Simulation summary

[rev-vdW-DF2] Al bearing 3 N(CH3)2 ligands, adsorbed on the mixed Al–Ir-terminated (110) facet of IrAl: nearest surface Ir distance from adsorbate Al = 2.47 Å, shortest aluminum-aluminum bond from adsorbate to surface = 2.95 Å, nearest surface Al distance from adsorbate N = 2.04 Å, length of the longest Al-N bond within the adsorbed species = 2.01 Å, length of the longest C-N bond within the adsorbed species = 1.49 Å
[rev-vdW-DF2] adsorbed AlH(acac) on the iridium (111) surface, acac: acetylacetonate: nearest surface Ir distance from adsorbate Al = 2.46 Å, nearest surface Ir distance from adsorbate H = 1.64 Å, longest intra-adsorbate C-C bond length = 1.49 Å, d(Al–O) in the adsorbate = 1.82 Å, d(C–O) in the adsorbate = 1.30 Å, d(Al–H) in the adsorbate = 2.02 Å